Simulation summary

DFT-r2SCAN predicts that monoclinic EuAt2·2H2O (C2/c) has a Eu local moment of 6.86 μ_B.
DFT-r2SCAN predicts that trigonal HfCrAs2 (P-3m1) has a largest sphere-integrated spin magnetisation of 3.03 μ_B.
DFT-r2SCAN gives Fe5CoGe6 (P2/m) a compression modulus of 124 GPa.
DFT-r2SCAN predicts that orthorhombic Sc2MgCo2 (Immm) has a largest sphere-integrated spin magnetisation of 1.05 μ_B.
r2SCAN+U predicts that trigonal Ba3CrNb2O9 (P-3m1) has a net magnetization of 0.12 T and a P(EF) of -100 %.
r2SCAN+rVV10 predicts that MnNb2Te6 (C2/m) has a density of states at the Fermi level of 0.42 per eV per atom.
DFT-r2SCAN predicts that Ba2InGa3Ge4 (P-4m2) has a real part of the relative permittivity at 633 nm of 5.5 and a dielectric loss factor ε″ at 633 nm wavelength of 23.
r2SCAN shifted to the HSE06 gap predicts that monoclinic Bi2ZnSnO6 (P21/c) has a static index of refraction (electronic only) of 2.35, an optical permittivity ε_opt of 5.54, a refractive index n (λ = 589 nm) of 2.45, a long-wavelength Δn of 0.040, a birefringence value (Δn) at λ = 589 nm of 0.043 and a Vd of 20.
r2SCAN+U shifted to the HSE06 gap gives monoclinic ZnV3O8 (Cm) a static index of refraction (electronic only) of 2.60, an optical permittivity ε_opt of 6.77, a refractive index n (λ = 589 nm) of 2.19, a long-wavelength Δn of 0.218, a birefringence value (Δn) at λ = 589 nm of 1.371 and a lowest photon energy with direct absorption coefficient α_dir ≥ 1 μm⁻¹ of 1.91 eV.
DFT-HSE06 predicts that tetragonal LiPuN2 (I41/amd) has a theoretical E_gap of 0.26 eV.
DFT-r2SCAN gives tetragonal TiNbMoGa (P4mm) an electric field gradient Vzz at Ga of -3.96 ×10²¹ V/m², a ηQ(Ga) of 0.00, a magnitude of the Ga quadrupole coupling constant of 16.4 MHz and a highest pure quadrupole resonance frequency of gallium of 8.19 MHz.
DFT-r2SCAN predicts that orthorhombic Pd2AuAl2 (Cmc21) has a real part of the relative permittivity at 633 nm of -5.2 and a dielectric loss factor ε″ at 633 nm wavelength of 11.
DFT-r2SCAN predicts that monoclinic Sc3CSe (P21/m) has a density of states at the Fermi level of 0.45 per eV per atom.
r2SCAN+rVV10 predicts that monoclinic C16H14NPS2 (Pc) has an electron effective mass along an axis tilted 14 degrees from [101] of 9.0 m_e, an electron effective mass along b of 18 m_e and an electron effective mass along an axis tilted 10 degrees from [10−1] of 23 m_e.
r2SCAN+U gives Ba2CrTaO6 (Fm-3m) a B/G of 1.54, a longitudinal acoustic velocity of 6.50 km/s, a transverse wave speed cT of 3.84 km/s, a Debye velocity of 4.25 km/s, a characteristic Debye temperature Θ of 537 K and a glass limit of κ_lat of 1.4 W/mK.
DFT-r2SCAN predicts that cubic NdB6 (Pm-3m) has an absorption cross section per unit volume of a small sphere in water from 400 to 700 nm of 14 μm²/μm³ and an absorption cross section per unit volume of a small sphere in water from 700 to 1350 nm of 24 μm²/μm³.
DFT-r2SCAN gives La4NiIn12 (Im-3m) (remark: metallic, and in good metals electrons carry most of the heat) a B/G of 1.58, a longitudinal acoustic velocity of 3.86 km/s, a transverse wave speed cT of 2.26 km/s, a Debye velocity of 2.51 km/s, a characteristic Debye temperature Θ of 253 K and a glass limit of κ_lat of 0.54 W/mK.
r2SCAN+rVV10 gives monoclinic LaMnInS3 (P21/m) an n-type DOS effective mass of 4.4 m_e, an electron effective density of states (Nc) at 300 K of 2.3e+20 cm⁻³, an energy offset of the next same-spin conduction band of 0.14 eV, a hole mass of 1.7 m_e, a density-of-states mass md* for holes of 1.9 m_e and a hole effective density of states (Nv) at 300 K of 6.7e+19 cm⁻³.
DFT-HSE06 predicts that Sc2NiPtSb2 (Pm) has a theoretical E_gap of 0.33 eV.
DFT-r2SCAN gives tetragonal Ca2ZnGa (P4/mmm) an avg. Bader vol. (Ca) of 15.1 Å^3, an avg. Bader vol. (Zn) of 32.4 Å^3 and an avg. Bader vol. (Ga) of 34.8 Å^3.
r2SCAN+rVV10 predicts that orthorhombic Cs5RuO4F2 (Amm2) has a ΔEf of -1.92 eV/atom.
DFT-r2SCAN gives triclinic La4Bi2O9 (P1) a Bi 6p electron count per atom (filled states) of 1.5, an occupied Bi 6p band center relative to the valence band maximum of -3.21 eV, an O 2p electron count per atom (filled states) of 4.8 and an occupied O 2p band center relative to the valence band maximum of -1.83 eV.
DFT-r2SCAN gives monoclinic Sc4Se3S2 (C2/m) a L* (CIELAB colour) of 44, a CIELAB a* (+ red, − green) of 0.00, a CIELAB b* of -20 and a C* (CIELAB color) of 20.
DFT-r2SCAN gives monoclinic Cu4Au3Ga2 (C2/m) a reflectivity for light of wavelength 450 nm of 56 %, a reflectivity for light of wavelength 550 nm of 66 %, a reflectivity for light of wavelength 633 nm of 72 % and a reflectivity for light of wavelength 650 nm of 74 %.